Computed values

formula; symmetry; case; functional; calculated ε(lowest unoccupied) − ε(highest occupied) [eV]
orthorhombic Pb6Sn2Se3Te5; Amm2; Se_Pb^{0} (next to 5 Se and 1 Te), 32 atoms/cell; optB86b-vdW; 0.000
Ag2CdSnSe4; Pm; Cl substituting for Se (site 1 of 4), 25% Cl; HSE06; 0.000